Within r²SCAN+U, O8TiV3 [#9] is found to have a stiffness coefficient c11 of 247 GPa, a stiffness coefficient c12 of 110 GPa, a stiffness coefficient c13 of 152 GPa, a stiffness coefficient c22 of 248 GPa, a stiffness coefficient c23 of 122 GPa and a stiffness coefficient c33 of 266 GPa.

InLaPt [#189] was studied in r2SCAN, where its stiffness coefficient c11 equals 129 GPa, its stiffness coefficient c12 equals 63.4 GPa, its stiffness coefficient c13 equals 84.6 GPa, its stiffness coefficient c33 equals 122 GPa and its stiffness coefficient c44 equals 42.3 GPa.

Within r2SCAN, MgPtY [#62] is found to have a stiffness coefficient c11 of 137 GPa, a stiffness coefficient c12 of 79.9 GPa, a stiffness coefficient c13 of 55.7 GPa, a stiffness coefficient c22 of 117 GPa, a stiffness coefficient c23 of 80.2 GPa and a stiffness coefficient c33 of 131 GPa.

Within r²SCAN+U, B2BaMoO6 [#2] is found to have a stiffness coefficient c45 of -2.6 GPa, a stiffness coefficient c46 of -14.5 GPa and a stiffness coefficient c56 of -20.2 GPa.

Within r2SCAN, Ca3SrZn [#8] is found to have a stiffness coefficient c44 of 15.2 GPa, a stiffness coefficient c55 of 8.0 GPa, a stiffness coefficient c66 of 14.5 GPa, a stiffness coefficient c15 of -2.2 GPa, a stiffness coefficient c25 of 0.4 GPa and a stiffness coefficient c35 of 0.8 GPa.

Within r²SCAN+rVV10, C10H8CoN6O4S2 [#2] is found to have a stiffness coefficient c24 of -0.5 GPa, a stiffness coefficient c25 of -1.8 GPa, a stiffness coefficient c26 of -9.0 GPa, a stiffness coefficient c34 of -5.2 GPa, a stiffness coefficient c35 of 4.7 GPa and a stiffness coefficient c36 of -3.6 GPa.

rutile magnesium difluoride was studied in r2SCAN, where its stiffness coefficient c11 equals 144 GPa, its stiffness coefficient c12 equals 95.6 GPa, its stiffness coefficient c13 equals 65.3 GPa, its stiffness coefficient c33 equals 209 GPa, its stiffness coefficient c44 equals 57.1 GPa and its stiffness coefficient c66 equals 102 GPa. Experiment gives MgF2 (P42/mnm) a C11 of 138 GPa (single crystal), a C12 of 88 GPa (single crystal), a C13 of 62 GPa (single crystal), a C33 of 201 GPa (single crystal), a C44 of 55.2 GPa (single crystal, 298 K, ultrasonic pulse) and a C66 of 97.8 GPa (single crystal, 298 K, ultrasonic pulse).

LaP3Si [#14] was studied in r2SCAN, where its stiffness coefficient c46 equals 0.5 GPa.

Within r2SCAN, O5OsSr2 [#62] is found to have a stiffness coefficient c11 of 144 GPa, a stiffness coefficient c12 of 63.2 GPa, a stiffness coefficient c13 of 49.5 GPa, a stiffness coefficient c22 of 210 GPa, a stiffness coefficient c23 of 73.5 GPa and a stiffness coefficient c33 of 193 GPa.

Dy5Mo2O12 [#5] was studied in r²SCAN+U, where its stiffness coefficient c44 equals 55.2 GPa, its stiffness coefficient c55 equals 82.0 GPa, its stiffness coefficient c66 equals 57.2 GPa, its stiffness coefficient c15 equals -3.3 GPa, its stiffness coefficient c25 equals -6.9 GPa and its stiffness coefficient c35 equals -1.5 GPa.

CaF6Sn2 [#2] was studied in r²SCAN+rVV10, where its stiffness coefficient c24 equals -0.2 GPa, its stiffness coefficient c25 equals -4.0 GPa, its stiffness coefficient c26 equals -0.9 GPa, its stiffness coefficient c34 equals -2.6 GPa, its stiffness coefficient c35 equals 5.0 GPa and its stiffness coefficient c36 equals -2.2 GPa.

RuTa6V5 [#71] was studied in r2SCAN, where its stiffness coefficient c11 equals 276 GPa, its stiffness coefficient c12 equals 135 GPa, its stiffness coefficient c13 equals 149 GPa, its stiffness coefficient c22 equals 282 GPa, its stiffness coefficient c23 equals 134 GPa and its stiffness coefficient c33 equals 273 GPa.

Zr2Cu2Sn [Cmmm] was studied in r2SCAN, where its stiffness coefficient c44 equals 60.4 GPa, its stiffness coefficient c55 equals 51.3 GPa and its stiffness coefficient c66 equals 77.0 GPa.

CuGaPdRh [#216] was studied in r2SCAN, where its stiffness coefficient c11 equals 262 GPa, its stiffness coefficient c12 equals 164 GPa and its stiffness coefficient c44 equals 101 GPa.

Within r2SCAN, CuGa2IrLa [#129] is found to have a stiffness coefficient c11 of 191 GPa, a stiffness coefficient c12 of 62.0 GPa, a stiffness coefficient c13 of 80.6 GPa, a stiffness coefficient c33 of 142 GPa, a stiffness coefficient c44 of 54.3 GPa and a stiffness coefficient c66 of 51.5 GPa.

Within r²SCAN+rVV10, InSn2GeTe4 [P2/m] is found to have a stiffness coefficient c11 of 80.9 GPa, a stiffness coefficient c12 of 29.4 GPa, a stiffness coefficient c13 of 37.1 GPa, a stiffness coefficient c22 of 78.0 GPa, a stiffness coefficient c23 of 40.5 GPa and a stiffness coefficient c33 of 69.6 GPa.